DFT results

monoclinic Mg₄I₃Br₅ in Cm, monoclinic | PET-OMAD-S+D3(BJ) (machine-learned potential) | shear modulus (Hill average): 13.84 GPa | Young's modulus (Hill average): 34.60 GPa | highest zone-centre vibration of the computed cell: 293.1 cm⁻¹ | energy of mixing from MgBr2 and MgI2 in the P-3m1 structure: 11.35 meV/atom | Poisson's ratio (Hill average): 0.250